Task: estimate the optPBE-vdW result for Ba4SnGeBi4 (Cm) (+2.4% biaxial strain in the (010) plane, other dimensions held).
Answer: calculated band gap 0.00 eV

Task: estimate the hybrid DFT (HSE06) result for SnMnNa2O4 (P2/m, no. 10) (spins alternating (010) planes).
Answer: calculated band gap 1.80 eV

Task: estimate the WC result for a 2D slab of Nb2S3Te.
Answer: density of states within about 0.2 eV of the Fermi level 0.832 states/eV per atom

Task: estimate the MACE-MPA-0 (machine-learned potential) result for Hg4Rh3Ru3Cr2 (Pmmm, no. 47).
Answer: lowest optical phonon at the zone centre (negative if imaginary) -39.18 cm⁻¹